Computed values

formula & space group & case & functional & remark & calculated band-gap energy [eV] & experimental value \\
\hline
MnFe2 & Cmmm & +1.5% biaxial strain in the (001) plane, other dimensions held & LDA & - & 0.0 & - \\
Bi$_2$As$_2$SeTe$_5$ & - & two-dimensional crystal & HSE06 & - & 1.1 & - \\
Ca$_4$PNbS$_8$ & No. 12 & - & PBE0 & - & 0.0 & - \\
trigonal GST225 & - & -0.8% (0001) biaxial strain & GLLB-SC & - & 0.7 & unstrained Ge2Sb2Te5 (hexagonal, P-3m1): optical gap = 0.5 eV \\
AlYN$_2$ & No. 156 & - & revPBE & - & 2.0 & - \\
GaAl$_3$Sb$_4$ & No. 215 & -2% (001) biaxial strain & PBE+D3(BJ) & - & 0.4 & - \\
Ni$_3$Co$_3$FeMn & No. 115 & - & r2SCAN & - & 0.0 & - \\
AlCoTi$_2$ & No. 123 & - & PW91 & - & 0.0 & - \\
Sb$_4$SeTe$_5$ & No. 8 & at 4 GPa & r²SCAN+D3(BJ) & - & 0.0 & - \\
NaO$_3$Cl & No. 11 & - & HSE06 & - & 6.8 & - \\
Sn$_2$TiS$_3$Se$_3$ & - & two-dimensional crystal & PBE & doubtful: the gap is so narrow that the bands may be crossed or inverted & 0.1 & - \\
Zn$_4$Mg$_3$O$_7$ & No. 8 & Cm configuration, 43% heteroatomic pairs & PBE0@PBE & - & 4.0 & - \\